Al6PAs5 in P-4m2, neutral arsenic monovacancy (VAs) (site 1 of 3), 48-atom supercell, elemental reference states / LDA (remark: doubtful: it includes the strain energy of another functional's geometry) / defect formation enthalpy ΔHf: 4.12 eV
MgY4Ag5 in P4/mmm, neutral Ag interstitial, 40-atom cell, from the pure elements / GGA-PBEsol (remark: doubtful) / defect formation enthalpy ΔHf: 1.67 eV